Calculated properties

According to r²SCAN, an O atom (bonded to 2 In and 1 Ga; 2.76 Å from the defect) at an O vacancy (charge 0; the missing O was bonded to 1 In, 1 Ga and 1 Zn; nearest metals Zn at 1.7 Å, In at 1.7 Å, Ga at 2.8 Å, In at 3.1 Å and Ga at 3.3 Å) in amorphous InGaZnO4 with a low mass density of 5.24 g cm⁻³ (remark: such values missed their lab check; a learned potential made the glass) has a ¹⁷O C_Q of 4.62 MHz and a quadrupole asymmetry parameter η of 0.78.